Calculations on GdRu2SiC (Cmcm) with r2SCAN yield a mean energy of the filled silicon 3p states measured from the Fermi level of -3.64 eV, a n(C 2p) per atom summed over filled states of 3.0 and a mean energy of the filled carbon 2p states measured from the Fermi level of -4.30 eV.

Calculations on La2SnBi4 (I4/mmm) with r²SCAN+rVV10 yield a mean energy of the filled tin 5p states measured from the Fermi level of -2.61 eV, a n(Bi 6s) per atom summed over filled states of 1.7, a mean energy of the filled bismuth 6s states measured from the Fermi level of -10.88 eV, a n(Bi 6p) per atom summed over filled states of 3.2 and a mean energy of the filled bismuth 6p states measured from the Fermi level of -2.49 eV.

Calculations on CuZrTiSe4 (Imma) with r2SCAN yield a mean energy of the filled selenium 4p states measured from the Fermi level of -3.69 eV.

Calculations on Ag4TeS4 (I4/m) with r2SCAN yield a mean energy of the filled sulfur 3p states measured from the Fermi level of -3.00 eV.

With r2SCAN, we obtain for In2AsSe (R-3m) a mean energy of the filled arsenic 4p states measured from the Fermi level of -3.13 eV, a n(Se 4p) per atom summed over filled states of 4.5 and a mean energy of the filled selenium 4p states measured from the Fermi level of -3.59 eV.

Calculations on LaCo2SiC (Cmcm) with r2SCAN yield a mean energy of the filled silicon 3p states measured from the Fermi level of -3.30 eV, a n(C 2p) per atom summed over filled states of 3.1 and a mean energy of the filled carbon 2p states measured from the Fermi level of -3.84 eV.

Calculations on LaPdAs2 (Cmcm) with r2SCAN yield a mean energy of the filled arsenic 4s states measured from the Fermi level of -11.27 eV, a n(As 4p) per atom summed over filled states of 3.5 and a mean energy of the filled arsenic 4p states measured from the Fermi level of -3.66 eV.

With r²SCAN+rVV10, we obtain for Pd3InSb8 (R-3) a mean energy of the filled antimony 5s states measured from the Fermi level of -9.22 eV, a n(Sb 5p) per atom summed over filled states of 3.2 and a mean energy of the filled antimony 5p states measured from the Fermi level of -3.04 eV.

Calculations on Ag2HgGeTe2S2 (Fmm2) with r²SCAN+rVV10 yield a mean energy of the filled sulfur 3p states measured from the Fermi level of -3.72 eV.

Calculations on Zr6C4As (Cmcm) with r2SCAN yield a mean energy of the filled arsenic 4p states measured from the Fermi level of -3.90 eV.

With r²SCAN+rVV10, we obtain for Ba2USe2S2 (I4/mmm) a mean energy of the filled selenium 4p states measured from the Fermi level of -2.65 eV, a n(S 3p) per atom summed over filled states of 4.7 and a mean energy of the filled sulfur 3p states measured from the Fermi level of -3.93 eV.

With r2SCAN, we obtain for Y2MgInC (P4/mmm) a mean energy of the filled carbon 2p states measured from the Fermi level of -1.94 eV.